According to r2SCAN+rVV10, tetragonal In$_2$GeTe$_4$ in I-42m has a states at the Fermi level per eV per atom of its element (In 5s) of 0.003, a states at the Fermi level per eV per atom of its element (In 5p) of 0.005, a states at the Fermi level per eV per atom of its element (Ge 4s) of 0.033, a states at the Fermi level per eV per atom of its element (Ge 4p) of 0.003, a states at the Fermi level per eV per atom of its element (Te 5s) of 0.001 and a states at the Fermi level per eV per atom of its element (Te 5p) of 0.039.
At the r2SCAN+rVV10 level, orthorhombic RbGdCuSe$_3$ in Cmcm shows a states at the Fermi level per eV per atom of its element (Gd 5d) of 0.11, a states at the Fermi level per eV per atom of its element (Gd 4f) of 0.041, a states at the Fermi level per eV per atom of its element (Cu 3d) of 0.90 and a states at the Fermi level per eV per atom of its element (Se 4p) of 0.76.
At the DFT (r2SCAN) level, CaPt3As in P4/nmm shows a states at the Fermi level per eV per atom of its element (Ca 3d) of 0.14, a states at the Fermi level per eV per atom of its element (Pt 5d) of 0.56, a states at the Fermi level per eV per atom of its element (As 4s) of 0.021 and a states at the Fermi level per eV per atom of its element (As 4p) of 0.56.
At the DFT (r2SCAN) level, orthorhombic Ba$_3$Au$_2$Ga$_2$ in Immm shows a states at the Fermi level per eV per atom of its element (Ba 5d) of 0.63, a states at the Fermi level per eV per atom of its element (Au 5d) of 0.046, a states at the Fermi level per eV per atom of its element (Ga 4s) of 0.036 and a states at the Fermi level per eV per atom of its element (Ga 4p) of 0.49.
At the r2SCAN+rVV10 level, rhombohedral SrGe$_2$As$_2$ in R-3m shows a states at the Fermi level per eV per atom of its element (Sr 4d) of 0.004, a states at the Fermi level per eV per atom of its element (Ge 4s) of 0.008, a states at the Fermi level per eV per atom of its element (Ge 4p) of 0.008, a states at the Fermi level per eV per atom of its element (As 4s) of 0.003 and a states at the Fermi level per eV per atom of its element (As 4p) of 0.015.
According to DFT (r2SCAN), Ca3ZrRh4 in P4/mmm has a states at the Fermi level per eV per atom of its element (Ca 3d) of 0.16, a states at the Fermi level per eV per atom of its element (Zr 4d) of 0.34 and a states at the Fermi level per eV per atom of its element (Rh 4d) of 0.35.
At the DFT (r2SCAN) level, tetragonal SrMg$_2$ZnSn in I4mm shows a states at the Fermi level per eV per atom of its element (Sr 4d) of 0.42, a states at the Fermi level per eV per atom of its element (Zn 3d) of 0.005, a states at the Fermi level per eV per atom of its element (Sn 5s) of 0.021 and a states at the Fermi level per eV per atom of its element (Sn 5p) of 0.40.
According to DFT (r2SCAN), monoclinic HfRhPt$_4$ in C2/m has a states at the Fermi level per eV per atom of its element (Hf 5d) of 0.20, a states at the Fermi level per eV per atom of its element (Rh 4d) of 1.49 and a states at the Fermi level per eV per atom of its element (Pt 5d) of 0.58.
According to DFT (r2SCAN), orthorhombic HfZr$_{12}$Bi$_3$ in Pmmm has a states at the Fermi level per eV per atom of its element (Hf 5d) of 0.97, a states at the Fermi level per eV per atom of its element (Zr 4d) of 1.30, a states at the Fermi level per eV per atom of its element (Bi 6s) of 0.028 and a states at the Fermi level per eV per atom of its element (Bi 6p) of 0.21.
According to DFT (r2SCAN), orthorhombic Ca$_3$Pd$_3$Zn in Cmcm has a states at the Fermi level per eV per atom of its element (Ca 3d) of 0.29, a states at the Fermi level per eV per atom of its element (Pd 4d) of 0.11 and a states at the Fermi level per eV per atom of its element (Zn 3d) of 0.007.
According to DFT (r2SCAN), tetragonal Sc$_2$CoNi$_3$Si$_4$ in P-4m2 has a states at the Fermi level per eV per atom of its element (Sc 3d) of 0.66, a states at the Fermi level per eV per atom of its element (Co 3d) of 0.65, a states at the Fermi level per eV per atom of its element (Ni 3d) of 0.30 and a states at the Fermi level per eV per atom of its element (Si 3p) of 0.25.
At the DFT (r2SCAN) level, orthorhombic Y$_2$Ni$_3$Ga$_5$ in Ibam shows a states at the Fermi level per eV per atom of its element (Y 4d) of 0.56, a states at the Fermi level per eV per atom of its element (Ni 3d) of 0.50, a states at the Fermi level per eV per atom of its element (Ga 4s) of 0.028 and a states at the Fermi level per eV per atom of its element (Ga 4p) of 0.29.
According to DFT (r2SCAN), monoclinic Mg$_2$ZnGa$_3$ in Cm has a states at the Fermi level per eV per atom of its element (Zn 3d) of 0.009, a states at the Fermi level per eV per atom of its element (Ga 4s) of 0.039 and a states at the Fermi level per eV per atom of its element (Ga 4p) of 0.27.
At the DFT (r2SCAN) level, orthorhombic Y$_3$Ir$_8$B$_6$ in Fmmm shows a states at the Fermi level per eV per atom of its element (Y 4d) of 0.36, a states at the Fermi level per eV per atom of its element (Ir 5d) of 0.11 and a states at the Fermi level per eV per atom of its element (B 2p) of 0.064.
According to DFT (r2SCAN), orthorhombic La$_5$Au$_2$C$_2$ in Pbam has a states at the Fermi level per eV per atom of its element (La 5d) of 0.80, a states at the Fermi level per eV per atom of its element (La 4f) of 0.10, a states at the Fermi level per eV per atom of its element (Au 5d) of 0.062 and a states at the Fermi level per eV per atom of its element (C 2p) of 0.30.
According to DFT (r2SCAN), orthorhombic BaEuAu$_2$ in Pmn2$_1$ has a states at the Fermi level per eV per atom of its element (Ba 5d) of 0.78, a states at the Fermi level per eV per atom of its element (Eu 5d) of 0.74, a states at the Fermi level per eV per atom of its element (Eu 4f) of 0.34 and a states at the Fermi level per eV per atom of its element (Au 5d) of 0.036.